We ran BEEF-vdW on rev-vdW-DF2 geometries on an ordered monolayer of the amine C18H39N (R-NH2 → RNH2*, R = octadecyl) on bare (1-102)-oriented α-Al2O3 substrate (4.11 molecules per square nanometre, with 1 in the computational cell) (remark: not checked against measurements) and found that its reaction energy per molecule relative to the uncoated surface and gas-phase molecules (negative = favorable) is -2.41 eV.
When the transition state of the first step of aqueous silicon–nitrogen bond cleavage by H2F3⁻ in the silicon nitride model compound Si(NH2)(OH)2–NHSiH3 (3 further explicit waters, etchant at 1 mol/L, associative path; at this point: Si-F forms) is calculated with B3LYP-D4/C-PCM, the length of the Si–N bond to the leaving group is 1.696 Å, the magnitude of the imaginary vibrational frequency is 134 cm⁻¹, the Si···F distance for the bond being formed is 2.361 Å and the forming bond–leaving group bond angle is 78 °.
We ran r2SCAN + T-matrix and Boltzmann transport on C replacing N in InN (indium nitride) (neutral charge state, 1 unpaired electron, defect concentration 1 × 10²⁰ cm⁻³) (remark: this method missed its lab check; leaves out scattering by the defect's spin or reorientation; rough, as its electronic state depends on the k-points; sensitive to a small gap between the defect's levels) and found that its ⟨τ_ph-def⁻¹⟩ at 0.5 THz is 0.13 ns⁻¹, its ⟨τ_ph-def⁻¹⟩ at 1 THz is 2.3 ns⁻¹, its ⟨τ_ph-def⁻¹⟩ at 1.5 THz is 16 ns⁻¹, its ⟨τ_ph-def⁻¹⟩ at 2 THz is 50 ns⁻¹, its ⟨τ_ph-def⁻¹⟩ at 3 THz is 25 ns⁻¹ and its ⟨τ_ph-def⁻¹⟩ at 4 THz is 19 ns⁻¹.
We ran HSE06 (relaxed in HSE06) on interstitial H in amorphous In-Ga-Zn oxide (In:Ga:Zn = 2:1:1) (171-atom sample no. 8, Fermi level at the conduction band minimum, against ½H2) (remark: a learned potential made the glass; not checked against measurements) and found that its minimum E_form over sites (q = -1, non-hydride structures omitted at q = -1) is 0.74 eV.
When the etch step (*Ge)2(*SiCl)SiCl + Cl(g) → (*Ge)(*SiCl)SiCl2 + *Ge• (Cl• breaking the Si-Ge back bond, from the Si side; Ge in place of two of the site's Si neighbours) on Cl-terminated Si(100)-(2×1), one Cl per dimer atom (1.18 nm² surface cell) is calculated with RPBE//r2SCAN+rVV10 (remark: r2SCAN+rVV10 missed its lab check on barriers; semilocal DFT tends to lower or remove radicals' barriers; the saddle covers only part of the step; the saddle may be that of another motion; without the halogen atom's spin-orbit coupling), the transition state energy with respect to the separated reactants is 0.10 eV.
We ran rev-vdW-DF2 on an ordered monolayer of the phosphonic acid C6H6F9O3P (R-PO(OH)2 → RPO3H* + ½ H2, R = 1H,1H,2H,2H-perfluorohexyl) on clean (100) facet of TiN (2.8 molecules per square nanometre, with 1 in the computational cell) and found that its number of gauche defects in the tails is 0 per cell, its average number of bonds to the surface is 2 per molecule and its average O–Ti bond length (molecule–surface) is 2.09 Å.
We ran r2SCAN on r2SCAN+rVV10 geometries on an O atom (bonded to C and Hf; one of 2 alike) of intact adsorbed Hf(OtBu)4 on Ru(0001), with a quarter layer of O in hcp hollows (2×2) (coverage 0.57 per nm²) (remark: a bond of the surface opens) and found that its Bader charge on O in the ground state is -1.22 e, its Bader charge of O with the core hole (hole charge included) is -0.72 e, its Bader electrons gained by the adsorbate upon core-hole creation (overestimates the charge transfer) is 0.44 and its spread of initial-state O 1s binding-energy shifts over like sites (maximum minus minimum) is 0.14 eV.
When a free-standing Hf0.5Zr0.5O2 slab (parent phase: polar orthorhombic Pca21, orientation: (001), cation layers: 6) (polar along c, Hf and Zr alternating plane by plane, 1×2 supercell, 2 OH⁻ added to the positive end and 2 H⁺ added to the negative end of the polarization, 1 Ca replacing Hf and 1 missing O per 53 Å² cell, dopants placed in the middle layers) is calculated with r2SCAN+rVV10 (remark: not checked against measurements; sensitive to the arrangement of H; the k-mesh can miss a band edge), the ionization energy I at the face with positive polarization charge is 6.49 eV, the IE of the P⁻ face is 5.94 eV, the χ (P⁺ surface) is 2.48 eV, the electron affinity of the negative polar surface is 1.93 eV and the computed bandgap energy (counting any surface states) is 4.01 eV.
When PF3 adsorbed on Ni-terminated δ-Ni2Si(100) (axes b < a < c) precovered with 1.9 PF3 per nm² (surface cell area 1.05 nm²) is calculated with r2SCAN+rVV10//rev-vdW-DF2 (remark: the same calculation in rev-vdW-DF2 missed its lab check on clean surfaces), the E_ads (negative if bound) is -2.02 eV and the weakening of adsorption relative to the clean surface (positive if weaker) is -0.05 eV.
When antipolar orthorhombic (Pbca) Hf0.5Zr0.5O2 with Gd on 6.25% of the cation sites and compensating vacancies on 1.56% of the O sites (clamped to the polar phase's (001) plane at +2% biaxial strain, in its own lowest orientation, one quasi-random Hf15Zr15Gd2O63 cell) is calculated with DFT-r2SCAN (remark: not checked against measurements), the film energy relative to the polar orthorhombic phase (Pca2_1) film is -15.1 meV per formula unit.
When a bilayer of SnSSe (Se-Sn-S from the bottom) on GaSe midway between AbbA BaC and AbbA CbA stacking (site order bottom to top, uppercase = anion, coherently strained layers) is calculated with rev-vdW-DF2 (remark: not checked against measurements; sensitive to the choice of valence shells), the E − E(AbbA BaC) is 13.78 meV per unit cell and the d_int (distance between the layers' facing atomic planes) is 3.261 Å.
We ran r2SCAN+rVV10 on the Al monomer at an A step (square microfacet) on Os(0001) and found that its closest Os contact distance at the base of the step is 2.57 Å, its Bader net atomic charge at the bottom of the step is 1.52 e and its absolute Hirshfeld spin magnetic moment at the base of the step is 0.00 μB.
We ran DFT-HSE06 on Ca replacing Ga adjacent to Cd replacing Ga in GaN (gallium nitride) (charge +1, spin 3/2, about C1 symmetry, nucleus: Ca with 4 N at 2.19 to 2.26 Å, part of the defect, 2.26 Å from the atom with the most spin) (remark: a state with opposed spins is lower; the ground state is unsure; the isotropic part lacks core polarization) and found that its isotropic ⁴³Ca hyperfine coupling a is -8.48 MHz and its anisotropic ⁴³Ca hyperfine constant b (A∥ = a + 2b) is -1.99 MHz.
When the reaction Zr* + 4 F* + 2 HCOOH(g) → ZrF2(HCOO)2(g) + 2 HF(g) at the added Zr atom (originally bonded to 6 F) on β-ZrF4(100) with one added ZrF4 unit (1.54 nm² cell) is calculated with rev-vdW-DF2//r2SCAN+rVV10 (remark: r2SCAN+rVV10 missed its lab check on which materials etch), the overall reaction energy per removed atom is 1.86 eV.
When the molecular O2 interstitial defect in amorphous InZnO (In/Zn = 1/2) (Fermi energy at the conduction band edge, relative to gaseous O2) is calculated with DFT-r2SCAN (remark: a learned potential made the glass; not checked against measurements, and a related check on crystals missed; without dispersion), the formation energy SD over void-adjacent sites (net charge 0) is 0.44 eV.
We ran r2SCAN molecular dynamics on one impact of a neutral 35 eV Ar atom on restructured bare β-Si3N4(0001) surface (normal incidence (polar angle 0°), impact parameter 0.1 Å to the highest atom (N), 0.10 Å to top N and 1.47 Å to Si 0.6 Å below the top, slab temperature 0 K, depths below the host's topmost atom, negative above) (remark: one trajectory, not a mean) and found that its ΔPE at 32.8 fs is 14.95 eV, its ΔPE at 47.2 fs is 14.23 eV, its ΔPE at 109.6 fs is 20.89 eV, its ΔPE at 154.6 fs is 14.43 eV, its ΔPE at 216 fs is 12.37 eV and its ΔPE at 254.7 fs is 11.10 eV.
When a surface Ge atom (bonded to 3 Si, and to Ta of the adsorbate; 0.4 Å below the adsorbate-free surface's top heavy atom) beside intact adsorbed TaCl5 on bare Si0.5Ge0.5(100), with buckled dimers (p(2×2)) (coverage 0.82 per nm²) is calculated with r2SCAN ΔSCF on r2SCAN+rVV10 geometries (remark: its lab check passed, but had no case like this; one random arrangement of the alloy; partly dissociated, with a bond stretched by over 18%; a 3p hole stands in for the 3d one), the Ge 3d5/2 binding energy (referenced to the vacuum level of the adsorbate-free surface, calibrated to one measured line) is 33.70 eV, the binding energy offset of the germanium 3d5/2 photoemission peak from the substrate's own peak is -0.22 eV, the initial-state component of the Ge 3d5/2 binding energy shift with respect to the substrate line is -0.24 eV and the ΔBE_final(Ge 3d5/2) vs. substrate peak is 0.02 eV.
We ran DFT-HSE06 on In replacing Hf adjacent to Ta replacing Hf in monoclinic hafnium oxide (P21/c, No. 14) (charge +1, spin 1/2, about C1 symmetry, nucleus: O with 3 Hf at 2.03 to 2.16 Å, 2.74 Å from the atom with the most spin) and found that its principal component of A(¹⁷O) with the smallest absolute value is 0.66 MHz, its ¹⁷O principal hyperfine coupling constant (middle by magnitude) is 1.09 MHz, its ¹⁷O A-tensor eigenvalue of largest magnitude is -30.6 MHz and its core spin-polarisation contribution to A_iso(¹⁷O) is 8.83 MHz.
We ran rev-vdW-DF2 on SiH3CH3 on NbSi2(10-12) with Si termination and an Cl precoverage of 9.1 per nm² (surface cell area 1.53 nm²) (remark: the surface itself rearranges; an adsorbed state may be short-lived; the layer has a lower arrangement that the search missed; the search may have missed a lower arrangement of the layer; may include a further rebuilding of the surface) and found that its intra-adsorbate C–H bond length is 1.10 Å, its intra-adsorbate C–Si bond length is 1.88 Å and its max. Si-H bond length (adsorbate) is 1.50 Å.
When Rh replacing In in AlInP2 (P-4m2, No. 115) is calculated with DD-RSH-CAM, the lowest stable charge state is -2 e.
When Li+Hf co-substituted GaN in the zinc blende structure (cation site fractions: Li 4.17%, Hf 8.33%) (zero external stress, random alloy modelled by one Ga42Hf4Li2N48 SQS) is calculated with r2SCAN+rVV10 (remark: not checked against measurements), the lattice parameter a is 4.531 Å.
When a gallium adatom on palladium (111) is calculated with RPBE (remark: the same calculation in r2SCAN+rVV10 missed its lab check on metal adatoms; the slab's magnetism may be an artefact), the energy change on adsorbing an isolated atom on the surface (negative if bound) is -3.539 eV.
When the reaction Zr* + 4 F* + 2 HCl(g) → Zr vacancy + ZrF2Cl2(g) + 2 HF(g) at a top Zr atom (originally bonded to 6 F; already out on the surface, 6.4 Å from its lattice site) on F-covered monoclinic ZrO2(-111), 18.0 F atoms/nm² (rebuilt surface, 1.33 nm² simulation cell) is calculated with r2SCAN+rVV10 (remark: this method missed its lab check on which materials etch; the surface has many rebuilt forms, and lower ones may exist; the surface is metastable, as it has a lower form), the overall reaction energy per removed atom is 2.92 eV.
When gaseous VCl3(NHtBu) (name: (tert-butylamido)trichlorovanadium) is calculated with ωB97M-V//ωB97X-D3(BJ) (remark: not checked against measurements; the double hybrid and the other functionals disagree; the ion is at best metastable), the adiabatic ionization potential is 8.59 eV.
When the gas-phase protolysis MoO2(acac)2 + HCOOH → MoO2(HCOO)(acac) + Hacac (Hacac: acetylacetone (enol), acac: acetylacetonate) is calculated with ωB97M-V//ωB97X-D3(BJ), the transmission coefficient κ (Eckart tunneling, highest TS, 100 °C) is 1, the transmission coefficient κ (Eckart tunneling, highest TS, 200 °C) is 1, the transmission coefficient κ (Eckart tunneling, highest TS, 300 °C) is 1 and the transmission coefficient κ (Eckart tunneling, highest TS, 400 °C) is 1.
When the aqueous oxidation of the Si-B bond of SiF3-BH3⁻ (a cluster model of boron-doped silicon) by peracetic acid (3 additional explicit water molecules, 1 M etchant, single-step oxidation, alternative to the lowest pathway found) is calculated with LC-ωPBE-D3(BJ)/SMD//B3LYP-D4 (remark: this method missed its lab check), the Gibbs free energy of activation ΔG‡ at 25 °C for the greatest climb from the reactants or any previously reached minimum is 133.0 kJ/mol.
When the reaction H2(g) + Cl* → H* + HCl(g) (exchange with a surface group; the molecule's H atom bonds to the surface group's Cl atom, and the rest of the molecule stays on the surface) at a surface In atom on InP (110) surface, otherwise clean (next to an H-covered P atom, in-plane cell area 1.47 nm²) is calculated with RPBE//r2SCAN+rVV10 (remark: not checked against measurements; the products lie above the transition state; the saddle covers only part of the step), the E_a (relative to the path's starting point) is 0.50 eV, the E_TS relative to separated reactants is 0.53 eV and the max(E_j − E_i) over all states i and later states j of the reaction path, including the desorbed state is 0.99 eV.
When the band of the rock of CH3 bonded to Si (the lower in wavenumber of 2 such; 3 modes per cell) at the reacting site after the step SiMe3(NMe2) → SiMe3* + NMe2* on adsorbate-free Cu(100) (cell area 1.0 nm²) is calculated with DFT-PBEsol (remark: such values missed their lab check in r2SCAN+rVV10; the product may have lower forms), the intensity-weighted centroid of the harmonic frequencies is 676 cm⁻¹.
We ran rev-vdW-DF2 on an ordered monolayer of the thiol C6H5F9S (R-SH → RS* + ½ H2, R = 1H,1H,2H,2H-perfluorohexyl) on bare Al(111) substrate (2.42 molecules per square nanometre, with 1 in the computational cell) (remark: this kind of calculation missed its lab check; such tilts were far too large) and found that its chain tilt angle from the surface normal is 63 °.
We ran r2SCAN+rVV10//rev-vdW-DF2 on the reaction CHC* → C2* + H* on Al-terminated D023-ZrAl3(110) (remark: the same calculation in rev-vdW-DF2 missed its lab check) and found that its reaction barrier measured from the adsorbed reactant is 0.98 eV.
We ran r2SCAN+rVV10 on Gd-doped monoclinic Hf0.75Zr0.25O2 (P21/c) with Gd on 12.5% of cation sites and charge-compensating vacancies on 3.12% of O sites (zero external stress, random alloy modelled by one Hf21Zr7Gd4O62 SQS) and found that its mass density is 8.832 g/cm^3 and its effective phonon frequency of the polar modes is 333 cm⁻¹.
When a Zn atom (bonded to 4 O; 3.13 Å from the defect) at an O vacancy (charge +2; the missing O was bonded to 2 In and 1 Zn; nearest metals Zn at 2.1 Å, In at 2.4 Å, In at 2.8 Å, Zn at 3.1 Å and Zn at 3.1 Å) in amorphous multicomponent oxide with In, Ga and Zn cations in a mole ratio of 2:1:3 is calculated with HSE06 on r2SCAN geometries (remark: such values missed their lab check; a learned potential made the glass; includes a lasting rearrangement of the glass), the electric quadrupole interaction constant C_Q(⁶⁷Zn) is 18.5 MHz.